Computed values

We ran DFT (PBE) on the (110) surface plane of zinc-blende SiGe (d_slab = 7.9 Å, hydrogen termination) and found that its z_max − z_min of the non-H nuclei in the slab is 5.885 Å and its smallest separation between two non-hydrogen atoms is 2.410 Å.
We ran DFT (PBEsol) on the (001) surface plane of open-framework elemental silicon (Si24) (d_slab = 12.7 Å, hydrogen termination) and found that its z_max − z_min of the non-H nuclei in the slab is 10.26 Å and its smallest separation between two non-hydrogen atoms is 2.333 Å.